Crystal, Functional, Remark, "Adsorption energy from the free atom, once it has entered or rearranged the surface [eV]"
"one W adatom at the A step of Cu(111), the step with a square microfacet", r2SCAN+rVV10, "this method missed its lab check on metal adatoms; one such structure, met by chance", -5.067
one Rh adatom at the triangular-microfaceted B step of the Au(111) surface, r2SCAN+rVV10, "this method missed its lab check on metal adatoms; probably depends on the cell's size; functionals disagree on its spin; one such structure, met by chance", -4.463
isolated W adatom on Pd(100), DFT-PBEsol, "the same calculation in r2SCAN+rVV10 missed its lab check on metal adatoms; one such structure, met by chance", -9.426